tetragonal YCrPt₆ in P4/mmm, #123 by r²SCAN → average volume per atom 16 Å3/atom
rhombohedral Zr₂AuGa₃ in R-3m, #166 by GGA-PBEsol → average volume per atom 17 Å3/atom
tetragonal Li₂PbGeSe₄ in I-42m, #121 by GGA-PBEsol → average volume per atom 23 Å3/atom
TiVRh in P2/c, at 5 GPa by r²SCAN → average volume per atom 14 Å3/atom